Simulation summary

When Fe₂Cu₂Sr₃O₅S₂ [I4/mmm] is calculated with r²SCAN, the net magnetization is 0.00 μB per atom. When In₂Rh₃Lu [P-3m1] is calculated with r²SCAN, the net magnetization is 0.00 μB per atom.